r2SCAN+rVV10 gives initially bare GaN(10-10), after adsorbing 9.1 HF per nm² (0.99 nm² cell) (remark: a rebuilt layer, which a real surface needn't reach; from a provisional projection) an initial mean ICOHP of intact N–Ga backbonds, surface N later bonded to 1 added H of -7.05 eV and a back-bond strength as mean ICOHP after modification, intact N–Ga bonds of surface N bonded to 1 added H of -5.72 eV.